Computed values

| Crystal | Space group | Case | Method | Remark | Energy of formation [eV] |
|---|---|---|---|---|---|
| BiSb₃S₃Te₃ | - | neutral sulfur on the tellurium site (S_Te) (site 1 of 3) in a sheet, 20-site supercell, all Δμ = 0 relative to the elemental phases | SevenNet-0 (machine-learned potential) | - | -0.13 |
| TiHfCN | R3m | neutral N-on-C antisite, 28-atom cell, from the pure elements | LAK | doubtful: it includes the strain energy of another functional's geometry | -1.69 |
| MgZnO2 | Cmmm | neutral O vacancy (site 2 of 2), 32-atom cell, from the pure elements | SevenNet-0 (machine-learned potential) | - | 5.23 |
| tetragonal Ti₄Nb₃Al₉ | P4/mmm | neutral niobium monovacancy (V_Nb) (site 1 of 2), 32-site supercell, all Δμ = 0 relative to the elemental phases | SevenNet-0 (machine-learned potential) | - | 1.40 |
| TaSiC2 | P3m1 | neutral C vacancy (next to 4 Ta), 32-atom cell, from the pure elements | PET-MAD-S 1.6 (machine-learned potential) | - | 1.39 |
| hexagonal MoSeTe | P6₃mc | neutral selenium self-interstitial (Seᵢ), 24-site supercell, all Δμ = 0 relative to the elemental phases | PET-MAD-S 1.6 (machine-learned potential) | doubtful: it includes the strain energy of another functional's geometry | 3.14 |
| monoclinic Si₃CGe₂ | Cm | neutral silicon monovacancy (V_Si) (next to 2 C), 30-site supercell, all Δμ = 0 relative to the elemental phases | PET-MAD-S 1.6 (machine-learned potential) | - | 1.94 |
| monoclinic Sn₄S₇Se | Pm | neutral tin self-interstitial (Snᵢ), 24-site supercell, all Δμ = 0 relative to the elemental phases | PBE+D3(BJ) | doubtful | 0.47 |
| orthorhombic InAs | Imm2 | neutral indium monovacancy (V_In), in-plane strain: +2.25% biaxial, plane: (110), cell size: 32 atoms, μ_As at the As-rich limit | PET-OMat-S (machine-learned potential) | - | 2.80 |
| cubic Zn₄SeS₃ | P4̄3m | neutral selenium monovacancy (V_Se), 32-site supercell, all Δμ = 0 relative to the elemental phases | PBEsol | - | 3.51 |
| TaWS2Se2 | P3m1 | neutral F interstitial, 24-atom cell, from the pure elements | PBEsol | doubtful: it includes the strain energy of another functional's geometry | -0.89 |
| B1 HfN | - | neutral nitrogen monovacancy (V_N), Hf-rich limit, 32-atom supercell | PBEsol | doubtful | -0.38 |